DFT results

DFT (PBEsol) gives Ba$_{2}$CuAg in R3m a bulk modulus K of 18 GPa.
DFT (PBEsol) gives AlIn2AuO6 in P-1 a bulk modulus K of 173 GPa.
DFT (PBEsol) gives Hf$_{2}$ZnGa in Amm2 a bulk modulus K of 129 GPa.
MACE-MPA-0 (machine-learned potential) predicts that HfZrMoNi in P4mm has a bulk modulus K of 141 GPa.
HSE06 hybrid DFT predicts that Ag$_{4}$TiTe$_{4}$ in I$\bar{4}$2m has a bulk modulus K of 35 GPa.
PET-OMat-S (machine-learned potential) predicts that In$_{2}$Ga$_{2}$Al$_{3}$N$_{7}$ in R3m has a bulk modulus K of 157 GPa.
DFT (PBEsol) predicts that InAlSe$_{2}$ in C2/c has a bulk modulus K of 22 GPa.
DFT (PBEsol) predicts that Ti$_{6}$Zn$_{2}$C in P4/mmm has a bulk modulus K of 137 GPa.